| crystal | symmetry | system | theory | remark | result |
|---|---|---|---|---|---|
| 4H-CSi | - | Ca_C defect, 4H structure, Ca displaced from the hexagonal carbon site on relaxation, defect charge +2, 1×10²⁰ defects per cm³, excluding scattering by free carriers | HSE06 (partly with r²SCAN force constants) + T-matrix and Boltzmann transport | the same calculation in r2SCAN missed its lab check on dopants that give free carriers; the defect's scattering is probably a little low; rough, as its electronic state depends on the k-points | mode-averaged phonon-defect scattering rate at ν = 2 THz 1.2 ns⁻¹; mode-averaged phonon-defect scattering rate at ν = 3 THz 18 ns⁻¹; mode-averaged phonon-defect scattering rate at ν = 4 THz 430 ns⁻¹; mode-averaged phonon-defect scattering rate at ν = 6 THz 160 ns⁻¹; mode-averaged phonon-defect scattering rate at ν = 8 THz 170 ns⁻¹; mode-averaged phonon-defect scattering rate at ν = 12 THz 170 ns⁻¹ |
| sapphire (Al2O3) | - | vanadium incorporated on the Al sublattice, charge state +2, free-carrier scattering neglected, defect concentration 1 × 10²⁰ cm⁻³ | r²SCAN + T-matrix and Boltzmann transport | this method missed its lab check on dopants that give free carriers; the defect's scattering is probably a little low | mode-averaged phonon-defect scattering rate at ν = 2 THz 0.49 ns⁻¹; mode-averaged phonon-defect scattering rate at ν = 3 THz 3.1 ns⁻¹; mode-averaged phonon-defect scattering rate at ν = 4 THz 15 ns⁻¹; mode-averaged phonon-defect scattering rate at ν = 6 THz 190 ns⁻¹; mode-averaged phonon-defect scattering rate at ν = 8 THz 150 ns⁻¹; mode-averaged phonon-defect scattering rate at ν = 12 THz 140 ns⁻¹ |
| beta-Ga2O3 | C2/m | Gd on Ga's site, octahedral Ga site, neutral, 1e20 defects/cm³ | PBEsol (partly with r²SCAN force constants) + T-matrix and Boltzmann transport | the same calculation in r2SCAN missed its lab check; the longest shear waves are probably too slow | mode-averaged phonon-defect scattering rate at ν = 1 THz 1.3 ns⁻¹ |